Simulation summary

crystal & symmetry & method & result \\
\hline
MgTe (magnesium telluride) & #129 & r²SCAN+rVV10 shifted to the HSE06 gap & refractive index at 589 nm (across c) 2.60; refractive index at 589 nm (along c) 2.55 \\
Zn2FeTeO6 & P1 & r²SCAN+U shifted to the HSE06 gap & refractive index at 589 nm (at 42° from c) 2.09; refractive index at 589 nm (at 27° from b) 2.11; refractive index at 589 nm (at 48° from a) 2.14 \\
C$_{15}$H$_9$BrClN$_2$O$_3$Re & #2 & r²SCAN+rVV10 shifted to the HSE06 gap & refractive index at 589 nm (at 17° from c) 1.86; refractive index at 589 nm (nearly perpendicular to the ac plane) 2.07; refractive index at 589 nm (at 25° from a) 2.43 \\
Ag$_2$CoBr$_4$ & #121 & r²SCAN+U+rVV10 shifted to the HSE06 gap & refractive index at 589 nm (across c) 2.15; refractive index at 589 nm (along c) 2.02 \\